## CrMnK3O8 in No. 160, (11-20)-oriented surface, outermost layer 2 O, subsurface K3MnCrO4, from the bulk band edges
r2SCAN meta-GGA results
ionization energy: 6.8 eV

## silver titanium phosphate in No. 167, (10-14)-oriented surface, outermost layer O, subsurface TiO, from the bulk band edges
r2SCAN meta-GGA results
ionization energy: 6.8 eV

## α-PbAlO4B, (100)-oriented surface, outermost layer O (out of 3 O), subsurface B, 2 O (out of 3 O) and O, from the bulk band edges
HSE06 hybrid DFT results
ionization energy: 7.6 eV

## CuGa4AlTe8 in P-42m, (101) surface, ending in 2 Te over 2 Ga, from the bulk band edges
HSE06 hybrid DFT results
ionization energy: 5.5 eV

## In2AsP in No. 122, (001)-oriented surface, outermost layer half a plane of In, subsurface AsP, from the bulk band edges
HSE06 hybrid DFT results
ionization energy: 5.0 eV

## Ga4MnMgSe8 in No. 81, (102)-oriented surface, outermost layer MnGa2Se3, subsurface Se, from the bulk band edges
r²SCAN+rVV10 results
ionization energy: 6.3 eV

## kesterite-type CZGeSe, (110)-oriented surface, outermost layer CuZnSe2, subsurface CuGeSe2, from the bulk band edges
HSE06 hybrid DFT results
ionization energy: 6.3 eV

## ZnBaPF in No. 129, (100)-oriented surface, outermost layer ZnBaPF, subsurface ZnBaPF, from the bulk band edges
HSE06 hybrid DFT results
ionization energy: 3.8 eV

## La3CuO2S3 in Pnma, (013) surface, ending in O over CuO, from the bulk band edges
r2SCAN meta-GGA results
ionization energy: 3.7 eV

## Sr2Ca3Sb4 in P21/c, (010) surface, ending in Sr over Ca, from the bulk band edges
HSE06 hybrid DFT results
ionization energy: 2.9 eV

## Tm2SrS4 in No. 62, (100)-oriented surface, outermost layer Sr, subsurface S, from the bulk band edges
r2SCAN meta-GGA results
remark: 4f levels left out
ionization energy: 4.8 eV

## chalcopyrite silver aluminium diselenide, (102)-oriented surface, outermost layer Se, subsurface Ag2Al2Se2, from the bulk band edges
r2SCAN meta-GGA results
ionization energy: 6.0 eV

## CrSmS3 in No. 62, (100)-oriented surface, outermost layer S, subsurface Sm, from the bulk band edges
HSE06 hybrid DFT results
remark: 4f levels left out
ionization energy: 6.0 eV

## CaWO4 in I41/a, (112) surface, ending in O over O, from the bulk band edges
r2SCAN meta-GGA results
ionization energy: 7.9 eV

## NbGaCa4O8 in No. 14, (001)-oriented surface, outermost layer O, subsurface O and CaO, from the bulk band edges
r2SCAN meta-GGA results
ionization energy: 5.7 eV

## SnCa2O2S2 in No. 12, (20-1)-oriented surface, outermost layer Ca, subsurface O, from the bulk band edges
HSE06 hybrid DFT results
ionization energy: 5.3 eV

## AlCdGd3S7 in No. 173, (11-20)-oriented surface, outermost layer Gd, subsurface GdS3, S, Gd and S, from the bulk band edges
HSE06 hybrid DFT results
ionization energy: 5.2 eV

## ZnHo2S4 in No. 62, (001)-oriented surface, outermost layer Zn, subsurface half a plane of S, S and 4 Ho, from the bulk band edges
r2SCAN meta-GGA results
remark: 4f levels left out
ionization energy: 6.3 eV

## sodium hydride in No. 225, (100)-oriented surface, outermost layer NaH, subsurface NaH, from the bulk band edges
r2SCAN meta-GGA results
ionization energy: 4.6 eV

## BaTiO3 in P63/mmc, (10-11) surface, ending in O (out of BaO3) over Ba, from the bulk band edges
r2SCAN meta-GGA results
ionization energy: 5.0 eV

## C10H8N14Zn in No. 2, (010)-oriented surface, outermost layer N (out of 3 N), subsurface N (out of HN2), half a plane of H, HN (out of HN2), 2 N (out of 3 N) and H, from the bulk band edges
r²SCAN+rVV10 results
ionization energy: 5.7 eV

## sodium strontium orthoborate in No. 14, (001)-oriented surface, outermost layer Na, subsurface O, from the bulk band edges
HSE06 hybrid DFT results
ionization energy: 4.7 eV

## Gd3BO3S3 in No. 2, (001)-oriented surface, outermost layer S, subsurface S and Gd, from the bulk band edges
HSE06 hybrid DFT results
ionization energy: 7.0 eV

## LiAlSi in F-43m, (100) surface, ending in LiAl over Si, from the bulk band edges
r2SCAN meta-GGA results
ionization energy: 3.4 eV